ScMg2 (P4/nmm, #129)
functional: r²SCAN
remark: the magnetic order is undecided
magnetic moment: 0.13 μB/atom